First-principles data

tetragonal Ni3Ir2 (I4/mmm, tetragonal); r2SCAN meta-GGA (remark: doubtful: it includes the strain energy of another functional's geometry); ΔE_f 0.07 eV atom⁻¹